{"formula": "YIn2Sn intermetallic", "sg": "I-4m2, #119", "xc": "r2SCAN meta-GGA", "unscreened free-carrier plasma energy ħω_p [eV]": 5.41, "smallest eigenvalue of the unscreened plasma frequency tensor [eV]": 5.08, "lowest plasmon excitation energy [eV]": 12.69, "localized surface plasmon resonance quality factor −ε_1/ε_2 at 633 nm": 0.14, "percentage of solar radiation absorbed by an opaque slab [%]": 32, "luminous transmittance T_lum for a 10 nm thin film [%]": 10}
{"formula": "IrGaGe2", "sg": "Cmcm", "xc": "r2SCAN meta-GGA", "unscreened free-carrier plasma energy ħω_p [eV]": 3.18, "smallest eigenvalue of the unscreened plasma frequency tensor [eV]": 1.75, "lowest plasmon excitation energy [eV]": 18.89, "percentage of solar radiation absorbed by an opaque slab [%]": 48, "luminous transmittance T_lum for a 10 nm thin film [%]": 18, "spectral width of the hyperbolic regime [eV]": 0.07}
{"formula": "Y6InGa2", "sg": "Immm", "xc": "r2SCAN meta-GGA", "unscreened free-carrier plasma energy ħω_p [eV]": 1.31, "smallest eigenvalue of the unscreened plasma frequency tensor [eV]": 1.14, "lowest plasmon excitation energy [eV]": 12.83, "localized surface plasmon resonance quality factor −ε_1/ε_2 at 633 nm": 0.16, "percentage of solar radiation absorbed by an opaque slab [%]": 46, "luminous transmittance T_lum for a 10 nm thin film [%]": 33}
{"formula": "MgCu4Bi intermetallic", "sg": "F-43m, #216", "xc": "r2SCAN meta-GGA", "unscreened free-carrier plasma energy ħω_p [eV]": 5.34, "lowest plasmon excitation energy [eV]": 14.56, "localized surface plasmon resonance quality factor −ε_1/ε_2 at 633 nm": 0.37, "percentage of solar radiation absorbed by an opaque slab [%]": 34, "luminous transmittance T_lum for a 10 nm thin film [%]": 19, "average interband ε₂ between 800 and 2500 nm": 44}
{"formula": "Y2TaPt9 intermetallic", "sg": "P4/mmm, #123", "xc": "r2SCAN meta-GGA", "unscreened free-carrier plasma energy ħω_p [eV]": 3.20, "lowest plasmon excitation energy [eV]": 13.08, "percentage of solar radiation absorbed by an opaque slab [%]": 44, "luminous transmittance T_lum for a 10 nm thin film [%]": 10, "spectral width of the hyperbolic regime [eV]": 0.00, "average interband ε₂ between 800 and 2500 nm": 18}
{"formula": "Ca4InSnN2 (calcium indium tin nitride)", "sg": "Amm2, #38", "xc": "r2SCAN meta-GGA", "unscreened free-carrier plasma energy ħω_p [eV]": 3.29, "smallest eigenvalue of the unscreened plasma frequency tensor [eV]": 0.29, "lowest plasmon excitation energy [eV]": 11.50, "percentage of solar radiation absorbed by an opaque slab [%]": 51, "luminous transmittance T_lum for a 10 nm thin film [%]": 40, "spectral width of the hyperbolic regime [eV]": 1.73}
{"formula": "K2TlTe2 (potassium thallium telluride)", "sg": "Ibam, #72", "xc": "r2SCAN+rVV10", "unscreened free-carrier plasma energy ħω_p [eV]": 1.22, "smallest eigenvalue of the unscreened plasma frequency tensor [eV]": 0.62, "lowest plasmon excitation energy [eV]": 0.83, "width of the transparency window above the plasmon [eV]": 0.41, "percentage of solar radiation absorbed by an opaque slab [%]": 75, "luminous transmittance T_lum for a 10 nm thin film [%]": 70}
{"formula": "Ti2Ni2Ga intermetallic", "sg": "Immm, #71", "xc": "r2SCAN meta-GGA", "unscreened free-carrier plasma energy ħω_p [eV]": 3.78, "smallest eigenvalue of the unscreened plasma frequency tensor [eV]": 2.87, "lowest plasmon excitation energy [eV]": 15.26, "percentage of solar radiation absorbed by an opaque slab [%]": 42, "luminous transmittance T_lum for a 10 nm thin film [%]": 22, "spectral width of the hyperbolic regime [eV]": 0.00}
{"formula": "HoPtSn", "sg": "P-62m", "xc": "r2SCAN meta-GGA", "unscreened free-carrier plasma energy ħω_p [eV]": 3.01, "smallest eigenvalue of the unscreened plasma frequency tensor [eV]": 2.34, "lowest plasmon excitation energy [eV]": 14.79, "percentage of solar radiation absorbed by an opaque slab [%]": 49, "luminous transmittance T_lum for a 10 nm thin film [%]": 24, "spectral width of the hyperbolic regime [eV]": 0.02}
{"formula": "Ti2RuB2", "sg": "P4/mbm", "xc": "r2SCAN meta-GGA", "unscreened free-carrier plasma energy ħω_p [eV]": 2.21, "smallest eigenvalue of the unscreened plasma frequency tensor [eV]": 1.88, "lowest plasmon excitation energy [eV]": 11.93, "percentage of solar radiation absorbed by an opaque slab [%]": 43, "luminous transmittance T_lum for a 10 nm thin film [%]": 17, "spectral width of the hyperbolic regime [eV]": 0.00}
{"formula": "Y3Ni2Ga9 intermetallic", "sg": "Immm, #71", "xc": "r2SCAN meta-GGA", "unscreened free-carrier plasma energy ħω_p [eV]": 4.00, "smallest eigenvalue of the unscreened plasma frequency tensor [eV]": 2.69, "lowest plasmon excitation energy [eV]": 14.47, "percentage of solar radiation absorbed by an opaque slab [%]": 42, "luminous transmittance T_lum for a 10 nm thin film [%]": 18, "spectral width of the hyperbolic regime [eV]": 0.00}
{"formula": "V5MoAl2 intermetallic", "sg": "I4/mmm, #139", "xc": "r2SCAN meta-GGA", "unscreened free-carrier plasma energy ħω_p [eV]": 2.64, "smallest eigenvalue of the unscreened plasma frequency tensor [eV]": 1.92, "lowest plasmon excitation energy [eV]": 19.38, "localized surface plasmon resonance quality factor −ε_1/ε_2 at 633 nm": 0.03, "percentage of solar radiation absorbed by an opaque slab [%]": 40, "luminous transmittance T_lum for a 10 nm thin film [%]": 16}